Simulation summary

When Na2ZnSiSe4 [I-4] is calculated with r²SCAN, the cell volume per atom is 25.6 Å^3/atom. When CoPdSi₂ [P2₁] is calculated with r²SCAN, the cell volume per atom is 12.2 Å^3/atom. When HfMo₅Nb₂ [I4/mmm] is calculated with r²SCAN, the cell volume per atom is 16.7 Å^3/atom. When MoTa₂Ti [Immm] is calculated with r²SCAN, the cell volume per atom is 17.1 Å^3/atom.